Simulation summary

formula  space group  functional  theoretical density [g/cm³]  E_compound − E_competing phases [meV atom⁻¹]  lab value
cubic divanadium pentoxide (V2O5)  I213  r2SCAN+U  1.51  67  V2O5 (Pmmn): density = 3.357 g/cm³